DFT results

Task: estimate the rMGGAC result for tetragonal FeZn2InN (space group P4/mmm) (remark: not the ground state).
Answer: net magnetic moment μ 0.58 Bohr magnetons per atom

Q: What does rMS-RPBEl give for trigonal Cd2Hg2STe3 (space group P3m1) (+1% (0001) biaxial strain, out-of-plane dimension fixed)?
A: The strain-induced change in total energy is 1.384 meV atom⁻¹ and the mean in-plane stress σ∥ (positive = tensile) is 0.799 GPa.

Q: What does PBEsol give for trigonal Al2WO6 (space group P-31m)?
A: The calculated min. direct gap is 2.826 eV.

Task: estimate the LC-ωPBE result for magnesium metasilicate post-perovskite (at a pressure of 1.5 GPa).
Answer: strong-absorption edge at α = 10 × 10⁴ cm⁻¹ 13.89 eV, 589 nm reflectivity 4.541 %, 589 nm refractive index 1.542, k (589 nm) 0.000, 193 nm refractive index 1.581 and k (193 nm) 0.000
In experiments on MgSiO3 (phase not stated) at ambient pressure, the refractive index is 1.65 (at 589 nm).

Task: estimate the LDA result for K4ZnAsP (space group R3m) (remark: doubtful).
Answer: direction-averaged hole mass mh (harmonic mean) 2.212 m0

Q: What does HSE06 give for orthorhombic Cs2AuBi (space group Cmcm) (+1.5% equibiaxial strain in (001))?
A: The lattice parameter a is 12.12 Å, the lattice parameter b is 8.230 Å, the unit cell dimension c is 7.379 Å, the theoretical density is 6.060 g/cm^3, the average distance from each atom to its closest neighbor is 3.251 Å and the shortest Bi nearest-neighbour distance is 2.749 Å.

Q: What does PBEsol give for tetragonal CaPt2Au4 (space group I4/mmm) (+1.2% uniaxial deformation along [110])?
A: The electronic density of states near the Fermi level (within about 0.2 eV) is 0.408 states/eV per atom, the strain-induced change in total energy is 1.453 meV atom⁻¹ and the uniaxial stress σ (positive in tension) is 2.002 GPa.

Task: estimate the r2SCAN result for Cd5Pb2S6Se (space group R3m).
Answer: electron effective mass m* 0.98 m0

Q: What does r2SCAN give for monoclinic MnTiVSe4 (space group Cm) (moments aligned in the same direction) (remark: doubtful: the run may have ended in a false, metastable or unconverged electronic or spin state)?
A: The net magnetic moment μ is 0.58 Bohr magnetons per atom.

Q: What does PBEsol give for CePd2Zn3 (space group P6/mmm) (on the lattice of CeFe2Zn3)?
A: The electronic density of states near the Fermi level (within about 0.4 eV) is 1.649 states/eV per atom and the largest on-site spin moment is 0.000 Bohr magnetons.

Q: What does mBJ give for monoclinic NaBiZr2O6 (space group C2/m) (remark: doubtful)?
A: The electron effective mass m* is 2.30 m0.

Q: What does BEEF-vdW give for rhombohedral CaPtAl4Ge2 (space group R-3m)?
A: The E_f is -0.55 eV/atom.